When a neutral Ga-on-Sb antisite (site 2 of 6) in Ga5AlSb6 [Pm] (24-atom cell) is calculated with DFT (PBEsol), the theoretical E_gap (HOMO-LUMO) is 0.000 eV.
When S substituting for Se in Hf5Se4 [I4/m] (1 in 12) is calculated with PET-OMat-S (machine-learned potential), the ΔE_sub is -0.3 eV.
When hexagonal W2NbTaS8 [P-6m2, hexagonal] is calculated with DFT-LDA, the mean density of states in a window of roughly ±0.4 eV centred on E_F is 0.362 states/eV per atom.
We ran HSE06 hybrid DFT on CoAgAl2 [Cmme] and found that its ΔH_f is -0.1 eV per atom.
We ran rVV10 on Ge substituting for Bi (site 3 of 4) in Bi4Sb2S2Te7 [P1] (1 in 8) and found that its lattice parameter along the a axis is 4.311 Å, its length of lattice vector b is 11.38 Å, its c is 11.56 Å, its ⟨d⟩ from the doped site to its 6 NNs is 2.995 Å and its relative variation of the volume per atom is -1.039 %.
We ran r2SCAN+rVV10 on a sheet of monoclinic Bi2Sb4STe8 [Cm, monoclinic] (2-layer stack) and found that its electron affinity χ is 4.5 eV.
When orthorhombic La2Se3S [Imm2, orthorhombic] is calculated with r2SCAN meta-GGA, the ΔE_mix vs. Immm LaSe2 and Immm LaS2 is 27.99 meV/atom.
We ran HSE06 hybrid DFT on orthorhombic Pb2Ba [Pnma, orthorhombic] (remark: doubtful: the gap is so narrow that the bands may be crossed or inverted) and found that its theoretical band gap is 0.1 eV.
When the (100) surface of tetragonal AuCuCs2Cl6 [I4/mmm, tetragonal] (7.1 Å thin film) is calculated with HSE06 hybrid DFT, the E_surf is 0.1 J/m².
We ran r2SCAN meta-GGA on monoclinic PdTeSe [P2_1/m, monoclinic] and found that its mean atomic volume is 23 A^3/atom.
We ran r2SCAN meta-GGA on the (100) surface of tetragonal RhIr2Fe [I4/mmm, tetragonal] (5.7 Å thin film) and found that its E_surf is 2.9 J/m².
When Sb substituting for Ge (site 4 of 12) in SnGe6Si [Cm] (1 in 36) is calculated with r2SCAN+SOC, the mean density of states in a window of roughly ±0.4 eV centred on E_F is 0.130 states/eV per atom.
We ran DFT (PBEsol) on silver at the palladium position (Ag_Pd) in rhombohedral Pd3Mg4 [R-3, rhombohedral] (1 out of 12) and found that its ΔE_sub is 0.9 eV.
We ran DFT (PBEsol) on tetragonal SnMgCs2Te4 [I-42m, tetragonal] and found that its Θ_D (elastic) is 131.3 K.
When rhombohedral Al4Pt2Co [R-3m, rhombohedral] is calculated with OFR2, the mean density of states in a window of roughly ±0.4 eV centred on E_F is 0.242 states/eV per atom.
We ran DFT (PBEsol) on aluminum at the silicon position (Al_Si) (site 2 of 4) in triclinic Sn4Si4C5Ge3 [P1, triclinic] (1 out of 8) (remark: doubtful) and found that its ΔE_sub is -0.2 eV.
We ran HSE06 hybrid DFT on cubic InIr2Mg [Fm-3m, cubic] and found that its mean density of states in a window of roughly ±0.2 eV centred on E_F is 0.220 states/eV per atom and its mean Fermi velocity ⟨v_F⟩ is 11.57 10⁵ m/s.
When orthorhombic Ge5Si2C [Cmm2, orthorhombic] is calculated with r2SCAN+rVV10 (remark: doubtful), the mean density of states in a window of roughly ±0.4 eV centred on E_F is 0.067 states/eV per atom.
When the (11-20) surface of rhombohedral Ge4C [R-3m, rhombohedral] (3.7 Å thin film) is calculated with r2SCAN meta-GGA, the average distance from each atom to its closest neighbor is 2.143 Å, the distance between the top and bottom atomic planes of the slab is 2.924 Å and the separation of the closest pair of atoms is 1.894 Å.
We ran r2SCAN meta-GGA on the (10-10) surface of trigonal MnBaP2Se8 [P-3, trigonal] (5.3 Å thin film) and found that its work function φ is 5.5 eV.
When monoclinic ZnLiNaSe2 [C2/m, monoclinic] is calculated with DFT (PBEsol), the mean atomic volume is 22 A^3/atom.
We ran r2SCAN+D3(BJ) on Hf2PtS2TeSe3 [Cm] and found that its mean Se–neighbor distance (3 nearest neighbors) is 2.604 Å and its mean Te–neighbor distance (3 nearest neighbors) is 2.888 Å.
We ran r2SCAN meta-GGA on the (100) surface of tetragonal In2Se5 [I4/m, tetragonal] (7.3 Å thin film) and found that its E_surf is 0.2 J/m².
We ran DFT (PBEsol) on a neutral vacancy on the lanthanum sublattice (V_La) in tetragonal Ir4La2GeSi3 [P-4m2, tetragonal] (periodic cell with 30 atoms) and found that its mean density of states in a window of roughly ±0.4 eV centred on E_F is 0.515 states/eV per atom.